Computed values

Crystal & System & Theory & Remark & Integrated IR absorption intensity per cell, summed over both in-plane polarisations [km/mol] \\
\hline
α-cristobalite SiO2(101) with a single-silanol density of 4.9 nm⁻² & band of the antisymmetric Si-O stretch of O bonded to two Si (2 modes per cell) at the reacting site after the step O-H* + SiPh(OMe)3 → O-SiPh(OMe)2* + MeOH, 1.6 nm² cell & GGA-PBEsol & not checked against measurements; another conformer than in r2SCAN+rVV10; the product may have lower forms; rough, from few k-points & 69 \\